Computed values

Crystal; Case; Functional; Remark; Initial-state gallium 1s core-electron binding energy minus its mean value in the film without defects [eV]; Defect-induced initial-state shift in the Ga 1s binding energy of the same atom [eV]
amorphous multicomponent oxide with In, Ga and Zn cations in a mole ratio of 2:3:1; "Ga atom (bonded to 4 O; 3.14 Å from the defect) at an O vacancy holding two H (charge 0; as two H on metals; the missing O was bonded to 1 In and 2 Ga; nearest metals Ga at 1.8 Å, In at 2.2 Å, Ga at 2.4 Å, Ga at 3.4 Å and Ga at 3.8 Å)"; DFT-r2SCAN; "not checked against measurements; a learned potential made the glass; with the core hole its sign may differ"; -0.06; -0.17
amorphous In-Ga-Zn oxide (In:Ga:Zn = 1:3:2); "Ga atom (with a share of the trapped electrons; neighbours O at 1.84, 1.85 and 1.90 Å; nearest metal Ga at 2.66 Å; 1.54 Å from the defect) at an O vacancy (charge 0; the missing O was bonded to 2 Ga and 1 Zn; nearest metals Ga at 1.5 Å, Ga at 1.6 Å, Zn at 1.9 Å, Ga at 3.5 Å and Zn at 3.5 Å)"; DFT-r2SCAN; "not checked against measurements; a learned potential made the glass; with the core hole its sign may differ"; 0.40; 0.46
gallium zinc oxide (amorphous, 1 Ga per 1 Zn); "Ga atom (bonded to 4 O; 3.23 Å from the defect) at an O vacancy holding one H (charge +1; as H on metal; the missing O was bonded to 2 Ga and 1 Zn; nearest metals Ga at 1.6 Å, Ga at 2.0 Å, Zn at 2.5 Å, Zn at 3.1 Å and Zn at 3.3 Å)"; DFT-r2SCAN; "not checked against measurements; a learned potential made the glass; without the cell's charged background, about 0.2 eV higher per unit of positive charge; with the core hole its sign may differ"; -0.17; -0.28
amorphous multicomponent oxide with In, Ga and Zn cations in a mole ratio of 1:4:1; "Ga atom (bonded to 5 O; 3.69 Å from the defect) at an O vacancy holding one H (charge -1; as H on metal; the missing O was bonded to 2 Ga; nearest metals Ga at 1.9 Å, Ga at 2.3 Å, Zn at 2.6 Å, Ga at 2.9 Å and Zn at 3.0 Å)"; DFT-r2SCAN; "not checked against measurements; a learned potential made the glass; metals trap two of the electrons, and in HSE06 such forms are almost never as stable as charge +1; without the cell's charged background, about 0.2 eV higher per unit of positive charge; with the core hole its sign may differ"; -0.04; -0.01
amorphous Ga2O3; "Ga atom (bonded to 4 O; 3.00 Å from the defect) at interstitial H (charge +1; as a hydroxyl; nearest metals Ga at 2.3 Å, Ga at 2.4 Å, Ga at 2.7 Å, Ga at 2.7 Å and Ga at 3.0 Å)"; DFT-r2SCAN; "not checked against measurements; a learned potential made the glass; without the cell's charged background, about 0.2 eV higher per unit of positive charge; with the core hole its sign may differ"; -0.03; 0.09
indium gallium oxide (amorphous, 1 In per 5 Ga); "Ga atom (bonded to 4 O; 3.49 Å from the defect) at an O vacancy holding one H (charge +1; as H on metal; the missing O was bonded to 3 Ga; nearest metals Ga at 2.0 Å, Ga at 2.1 Å, Ga at 2.2 Å, In at 3.5 Å and In at 3.7 Å)"; DFT-r2SCAN; "not checked against measurements; a learned potential made the glass; without the cell's charged background, about 0.2 eV higher per unit of positive charge; with the core hole its sign may differ"; 0.80; -0.06
indium gallium oxide (amorphous, 1 In per 2 Ga); "Ga atom (bonded to 4 O; 2.83 Å from the defect) at an O vacancy with one H 3.4 Å away (charge +1; as H on metal; the missing O was bonded to 1 In and 3 Ga; the metals nearest to the vacant site are Ga at 1.8 Å, Ga at 2.0 Å, Ga at 2.2 Å, In at 2.7 Å and Ga at 3.3 Å)"; DFT-r2SCAN; "not checked against measurements; a learned potential made the glass; without the cell's charged background, about 0.2 eV higher per unit of positive charge; with the core hole its sign may differ"; 0.34; 0.20
amorphous multicomponent oxide with In, Ga and Zn cations in a mole ratio of 2:1:3; "Ga atom (with a share of the trapped electrons; neighbours O at 1.87, 1.90 and 1.93 Å; nearest metal Zn at 2.69 Å; 1.65 Å from the defect) at an O vacancy (charge 0; the missing O was bonded to 1 In, 1 Ga and 1 Zn; nearest metals Ga at 1.7 Å, Zn at 1.7 Å, In at 2.2 Å, In at 3.0 Å and Zn at 3.3 Å)"; DFT-r2SCAN; "not checked against measurements; a learned potential made the glass; with the core hole its sign may differ"; 0.08; 0.22
indium gallium oxide (amorphous, 1 In per 1 Ga); "Ga atom (bonded to 5 O; 3.36 Å from the defect) at interstitial H (charge -1; as H on metal; nearest metals Ga at 1.8 Å, In at 2.1 Å, In at 2.3 Å, In at 3.0 Å and Ga at 3.3 Å)"; DFT-r2SCAN; "not checked against measurements; a learned potential made the glass; usually not the lowest form at this charge; without the cell's charged background, about 0.2 eV higher per unit of positive charge; with the core hole its sign may differ"; 0.12; -0.02
indium gallium oxide (amorphous, 2 In per 1 Ga); "Ga atom (bonded to 4 O; 2.15 Å from the defect) at an O vacancy with one H 2.6 Å away (charge -1; as H on metal; the missing O was bonded to 2 In and 1 Ga; the metals nearest to the vacant site are In at 1.4 Å, In at 1.9 Å, Ga at 2.2 Å, In at 3.4 Å and In at 3.4 Å)"; DFT-r2SCAN; "not checked against measurements; a learned potential made the glass; metals trap two of the electrons, and in HSE06 such forms are almost never as stable as charge +1; without the cell's charged background, about 0.2 eV higher per unit of positive charge; with the core hole its sign may differ"; -0.03; 0.32
amorphous multicomponent oxide with In, Ga and Zn cations in a mole ratio of 3:2:1; "Ga atom (neighbours O at 1.80, 1.81, 1.82 and 1.84 Å; nearest metal Zn at 3.01 Å; 3.75 Å from the defect) at an O vacancy (charge +2; the missing O was bonded to 1 In and 2 Ga; nearest metals In at 2.2 Å, Ga at 2.4 Å, Ga at 3.2 Å, In at 3.7 Å and Ga at 3.8 Å)"; DFT-r2SCAN; "not checked against measurements; a learned potential made the glass; without the cell's charged background, about 0.2 eV higher per unit of positive charge; with the core hole its sign may differ"; -0.19; -0.50
gallium zinc oxide (amorphous, 2 Ga per 1 Zn); "Ga atom (bonded to 4 O; 2.53 Å from the defect) at an O vacancy (charge +2; the missing O was bonded to 3 Ga; nearest metals Ga at 2.5 Å, Ga at 3.3 Å, Zn at 3.3 Å, Zn at 3.4 Å and Ga at 3.5 Å)"; DFT-r2SCAN; "not checked against measurements; a learned potential made the glass; includes a lasting rearrangement of the glass; without the cell's charged background, about 0.2 eV higher per unit of positive charge; with the core hole its sign may differ"; 0.30; 0.31